DFT results

Formula & Space group & Functional & Result \\
\hline
Sn₄CGe₃ & P3m1 & DFT-r2SCAN & arithmetic mean of the Voigt and Reuss shear moduli 31.18 GPa; modulus of elasticity (Hill average) 79.78 GPa; elastic stiffness coefficient c11 96.50 GPa; elastic stiffness coefficient c12 42.41 GPa; elastic stiffness coefficient c13 31.93 GPa; elastic stiffness coefficient c33 141.2 GPa \\
Hf₂V₃Mo₂ & R3̄m & MACE-MPA-0 (machine-learned potential) & arithmetic mean of the Voigt and Reuss shear moduli 28.80 GPa; modulus of elasticity (Hill average) 81.15 GPa; elastic stiffness coefficient c11 200.1 GPa; elastic stiffness coefficient c12 140.8 GPa; elastic stiffness coefficient c13 117.5 GPa; elastic stiffness coefficient c33 191.2 GPa \\
Cr₃Ni & Pm3̄n & MEAM (force field) & arithmetic mean of the Voigt and Reuss shear moduli 111.7 GPa; modulus of elasticity (Hill average) 281.9 GPa; elastic stiffness coefficient c11 457.3 GPa; elastic stiffness coefficient c12 67.25 GPa; elastic stiffness coefficient c44 75.54 GPa; VRH Poisson's ratio 0.262 \\
ZrNi₂Sb & P6₃/mmc & PET-OMat-S (machine-learned potential) & arithmetic mean of the Voigt and Reuss shear moduli 60.87 GPa; modulus of elasticity (Hill average) 160.2 GPa; elastic stiffness coefficient c11 231.0 GPa; elastic stiffness coefficient c12 134.4 GPa; elastic stiffness coefficient c13 96.05 GPa; elastic stiffness coefficient c33 203.1 GPa \\
Na2O & P42/mnm & MACE-MPA-0 (machine-learned potential) & arithmetic mean of the Voigt and Reuss shear moduli 14.82 GPa; modulus of elasticity (Hill average) 38.45 GPa; elastic stiffness coefficient c11 35.76 GPa; elastic stiffness coefficient c12 31.14 GPa; elastic stiffness coefficient c13 19.46 GPa; elastic stiffness coefficient c33 80.64 GPa \\
ordered InP₀.₅As₀.₅ & R3̄m & GFN1-xTB (tight binding) & arithmetic mean of the Voigt and Reuss shear moduli 16.65 GPa; modulus of elasticity (Hill average) 44.93 GPa; elastic stiffness coefficient c11 60.24 GPa; elastic stiffness coefficient c12 35.68 GPa; elastic stiffness coefficient c13 37.28 GPa; elastic stiffness coefficient c33 131.6 GPa \\
Pt₇Co & Fm3̄m & PET-OMat-S (machine-learned potential) & arithmetic mean of the Voigt and Reuss shear moduli 62.97 GPa; modulus of elasticity (Hill average) 172.6 GPa; elastic stiffness coefficient c11 277.1 GPa; elastic stiffness coefficient c12 194.5 GPa; elastic stiffness coefficient c44 83.55 GPa; VRH Poisson's ratio 0.370 \\
Cs3Na3P2 & P3m1 & MACE-MPA-0 (machine-learned potential) & arithmetic mean of the Voigt and Reuss shear moduli 6.60 GPa; modulus of elasticity (Hill average) 16.62 GPa; elastic stiffness coefficient c11 32.36 GPa; elastic stiffness coefficient c12 9.21 GPa; elastic stiffness coefficient c13 4.46 GPa; elastic stiffness coefficient c33 13.50 GPa \\